Simulation summary

[r2SCAN+rVV10] triclinic C16H28N2O5S [P1, triclinic]: per-atom electron population of the occupied C(2p) states = 2.8, mean energy of the filled carbon 2p states measured from the valence band edge = -4.93 eV, per-atom electron population of the occupied H(1s) states = 0.7, mean energy of the filled hydrogen 1s states measured from the valence band edge = -4.93 eV, per-atom electron population of the occupied O(2p) states = 4.6, mean energy of the filled oxygen 2p states measured from the valence band edge = -3.44 eV
[r2SCAN+rVV10] rhombohedral Rb2Ag2HgCl6 [R-3m, rhombohedral]: Bader volume averaged over Rb sites = 31.9 Å3, Bader volume averaged over Ag sites = 23.3 Å3, Bader volume averaged over Hg sites = 19.6 Å3, Bader volume averaged over Cl sites = 32.7 Å3
[r2SCAN meta-GGA] Y4RuIn3 [P4/mmm]: formation energy = -0.6 eV per atom
[r2SCAN meta-GGA] NaCuNpSe3 [Cmcm]: largest spin magnetic moment in an atom-centered sphere = 3.11 μ_B, relative energy of the lowest-lying non-altermagnetic spin structure (lowest altermagnet taken as zero) = -0.2 meV per magnetic atom